According to rev-vdW-DF2//r2SCAN+rVV10, the reaction O-H* + Zr(NMe2)4 → O-Zr(NMe2)3* + HNMe2 (first ligand exchange) on hydroxylated w-ZnO(10-10) (3.0 terminal OH, 3.0 bridging OH and 3.0 H2O per nm²) (surface cell area 1.34 nm²) (remark: r2SCAN+rVV10 missed its lab check on barriers; a barrierless path may exist; a higher saddle may lie on the way; a lower path may exist; the saddle covers only a later part of the step) has an Ea from the start of the path of 0.22 eV, a transition-state energy relative to the separated reactants of -1.13 eV and an overall activation energy, largest rise from any state to a later one, with desorption included of 0.22 eV.
According to HSE06-D3(BJ)//r2SCAN+rVV10 with a ωB97M-V cluster correction, the etch step (*N)2(*NH)SiCl + HF(g) → (*N)(*NH)SiClF + *NH (HF breaking the Si-N back bond (to *N)) on β-Si3N4(0001) at surface densities of 6.0 Cl nm⁻² and 6.0 NH nm⁻² (1.50 nm² supercell) (remark: r2SCAN+rVV10 missed its lab check on barriers; a higher saddle may lie on the way) has an E(TS) − E(adsorbed reactants) of 1.83 eV, a transition-state energy relative to the separated reactants of 1.67 eV and a backward barrier of 1.50 eV.
At the HSE06-D3(BJ)//r2SCAN+rVV10 level, the ligand transfer F* + SiF3Cl → Cl* + SiF4, which hands Cl to a top Ga atom (originally bonded to 3 F and 2 O) on fluorinated β-Ga2O3(010), with 11.6 F per nm² (1.37 nm² cell) (remark: r2SCAN+rVV10 missed its lab check on barriers; the barrier may be largely the molecule's release from another site; the surface is metastable, as it has a lower form) shows a forward activation barrier starting from the adsorbed reactant of 0.48 eV, a transition-state energy relative to the separated reactants of -0.30 eV and a reverse activation energy from the adsorbed products of 0.19 eV.
At the ωB97M-V//r2SCAN+rVV10 level, the reaction Ge-H* + SiH2(NEt2)2 → Ge-NEt2* + SiH3(NEt2) (ligand's swap with surface hydrogen) on dimerized Ge(100)-(2×1), θ(H) = 1 ML, one H on every dimer atom (surface cell area 1.28 nm²) (remark: not checked against measurements; a lower path may exist) shows a surface reaction barrier from the adsorbed reactant, E_act of 1.67 eV, a transition-state energy relative to the separated reactants of 0.89 eV, a reverse activation energy from the adsorbed products of 0.98 eV and an overall activation energy, largest rise from any state to a later one, with desorption included of 1.67 eV.
At the r2SCAN+rVV10 level, the etch step (*Si)2(*SiCl)SnCl + Cl(g) → Sn-Cl-Si, with the radical bridging the two atoms whose bond has parted (Cl• breaking the Sn-Si back bond, from the Sn side; Sn in place of the reacting Si atom) on (2×1) Si(100) with Cl on every dimer atom, one each (surface unit cell of 1.18 nm²) (remark: this method missed its lab check on barriers; a barrierless path may exist; its electronic state is in doubt; other bonds change too; semilocal DFT tends to lower or remove radicals' barriers; the saddle may be that of another motion) shows an ETS − E_intermediate of 0.42 eV, an energy barrier of the back reaction from an intermediate of 1.32 eV and an overall energy barrier (largest energy rise from any state to any later state) of 0.42 eV.
According to RPBE//r2SCAN+rVV10, the reaction O-BF2* + H2O → O-BF(OH)* + HF (co-reactant's ligand exchange; following O-H* + BF3 → O-BF2* + HF; the grafted B is bonded to one O of the surface) on α-cristobalite SiO2(101) surface with 4.9 single silanol groups/nm² (1.63 nm² surface cell) (remark: r2SCAN+rVV10 missed its lab check on barriers) has an E(TS) − E(adsorbed reactants) of 0.74 eV, a transition-state energy relative to the separated reactants of 0.33 eV, a reverse activation energy relative to the adsorbed products of 0.46 eV and an overall activation energy (maximum energy increase from any state to any later state, including desorption) of 0.74 eV.
At the r2SCAN+rVV10 level, the reaction O-H* + O-Zr(OH)3* → (O)2Zr(OH)2* + H2O (condensation; following O-H* + ZrCl4 → O-ZrCl3* + HCl and then O-ZrCl3* + H2O → O-ZrCl2(OH)* + HCl and then O-ZrCl2(OH)* + H2O → O-ZrCl(OH)2* + HCl and then O-ZrCl(OH)2* + H2O → O-Zr(OH)3* + HCl; the grafted Zr is bonded to two O and one OH of the surface) on hydroxylated m-HfO2(-111), OH_t = 2.3 nm⁻² and OH_br = 2.3 nm⁻² (t = terminal, br = bridging) (surface cell area 1.31 nm²) (remark: not checked against measurements) shows an activation energy of 0.90 eV, a reverse activation energy from the adsorbed products of 0.09 eV and an overall activation energy, largest rise from any state to a later one, with desorption included of 2.10 eV.
At the r2SCAN+rVV10 level, the etch step *YF2 + HF(g) → *YF2-F + H (on 1 O) (HF splitting its H-F bond) on fluorinated bixbyite Y2O3(111), with 9.3 F per nm² (at a site with one Y that starts bonded to O at 2.20, O at 2.22, O at 2.28, O at 2.33, F at 2.29 and F at 2.38 Å, 1.94 nm² cell) (remark: not checked against measurements; no saddle was found; the barrier from the intact adsorbed state is unknown; the surface has many forms, and lower ones may exist) shows a reaction barrier relative to the initial structure of the pathway of 0.00 eV.
According to HSE06-D3(BJ)//r2SCAN+rVV10, the etch step (*Si)2(*SiF)GeF + HF(g) → (*Si)2GeF2 + *SiHF (HF breaking the Ge-Si dimer bond) on (100)-(2×1) Si0.5Ge0.5 with one F on each dimer atom (initial first coordination shell of one Ge: F at 1.74 Å and Si at 2.40, 2.41, 2.46 Å, in-plane cell area 1.22 nm²) (remark: r2SCAN+rVV10 missed its lab check on barriers; one random arrangement of the alloy) has a forward activation barrier starting from the adsorbed reactant of 1.72 eV.
At the r2SCAN+rVV10 level, the reaction SiH2(g) + H* → SiH3* (insertion in a surface bond) at a surface N atom on H-covered InN(000-1) surface (H on 3 of every 4 surface atoms, 1.30 nm² slab cell) (remark: not checked against measurements; a higher saddle may lie on the way; a lower path may exist) shows a surface reaction barrier from the adsorbed reactant, E_act of 3.56 eV and a reverse activation barrier Ea(rev) of 3.17 eV.
According to rev-vdW-DF2//r2SCAN+rVV10, the etch step *SH + *SH → *S + H2S(g) (H2S forming from SH and a neighbouring SH; once the site has reacted with 2 HCl) on adsorbate-free zinc-blende ZnS(110) surface (surface unit cell of 1.22 nm²) (remark: not checked against measurements; a higher saddle may lie on the way; a spin crossing wasn't calculated; the initial surface may have a lower form; the path doesn't form the gaseous product; the saddle covers only a later part of the step) has an activation energy of 1.32 eV.
At the HSE06-D3(BJ)//r2SCAN+rVV10 level, the reaction H2Se(g) → SeH* + H* (dissociative adsorption; SeH goes to the In atom and H to the As atom) at two bonded surface atoms (bare In and bare As) on bare InAs(110) (surface cell area 1.57 nm²) (remark: r2SCAN+rVV10 missed its lab check on barriers) shows a surface reaction barrier from the adsorbed reactant, E_act of 0.84 eV, a transition-state energy relative to the separated reactants of -0.12 eV and a reverse activation barrier Ea(rev) of 1.08 eV.
According to ωB97M-V//r2SCAN+rVV10, the reaction O-H* + V(NMe2)4 → O-V(NMe2)3* + HNMe2 (first ligand exchange) on hydroxylated α-Al2O3(0001) with 15.3 bridging OH/nm² (surface cell area 1.37 nm²) (remark: r2SCAN+rVV10 missed its lab check on barriers) has a surface reaction barrier from the adsorbed reactant, E_act of 1.21 eV, a transition-state energy relative to the separated reactants of 0.35 eV, a reverse activation energy from the adsorbed products of 1.72 eV and an overall activation energy, largest rise from any state to a later one, with desorption included of 1.21 eV.
According to RPBE//r2SCAN+rVV10, the reaction H2(g) + Cl* → H* + HCl(g) (exchange with a surface group; the molecule's H atom bonds to the surface group's Cl atom, and the rest of the molecule stays on the surface) at a surface Al atom on otherwise clean AlN(10-10) (a neighbouring N bears H, 1.23 nm² cell) (remark: not checked against measurements; no saddle was found) has a surface reaction barrier from the adsorbed reactant, E_act of 2.16 eV.
According to rev-vdW-DF2 on r2SCAN+rVV10 geometries, the reaction Hf-N + H2 → Hf-H + H-N of one molecule with one Hf-N bond in vitreous Hf2Si2O5N2 (for the bond with the lowest-energy transition state found) (remark: barely checked against measurements; a learned potential made the glass; probably about 0.2 eV too low, to judge by coupled cluster on molecules; the search is unsure in glasses with a metal; not counting bonds whose product is barely a minimum; the attacked bond doesn't fully break) has a ΔE‡ relative to the molecule's lowest minimum beside the bond of 0.43 eV.
At the r2SCAN+rVV10 level, the etch step CCl4(g) → CCl (on 4 Ni) + 3 Cl (each on 4 Ni) (CCl4 breaking its C-Cl bond) on bare Ni(100) (0.96 nm² cell) (remark: not checked against measurements; no saddle was found) shows an ETS − EIS of 0.00 eV.